crystal & symmetry & case & functional & electron affinity χ [eV] \\
\hline
lithium zinc fluorosulfate (LiZn(SO$_{4}$)F) & Pnma & (001) surface plane, terminated by 2 O over Zn, from the bulk band edges & HSE06 & 1.89 \\
ordered Sr$_{0.5}$Ca$_{0.5}$ZnF$_{4}$ & I$\bar{4}$ & (101) surface plane, terminated by SrF over F, from the bulk band edges & r2SCAN & 1.08 \\
BiSc$_{2}$IrO$_{8}$ & Cmmm & (010) surface plane, terminated by 2 O over BiSc$_{2}$IrO$_{4}$, from the bulk band edges & r2SCAN & 5.96 \\
perovskite CuSeO3 & Pnma & (001) surface, ending in O over 2 O, from the bulk band edges & HSE06 & 3.87 \\